Calculated properties

We ran r²SCAN+DMFT at 600 K with a fixed double counting, paramagnetic on Ni6PtGe (Fm-3m) (double counting: fixed, kelvin: 600) and found that its energy gap from paramagnetic DMFT is 0.0 eV. We ran r²SCAN+DMFT at 600 K with a fixed double counting, paramagnetic on orthorhombic Ni6RuPt5 (Pmmm) (double counting: fixed, kelvin: 600) and found that its energy gap from paramagnetic DMFT is 0.0 eV and its correlation-induced mass enhancement calculated with DMFT is 1.47.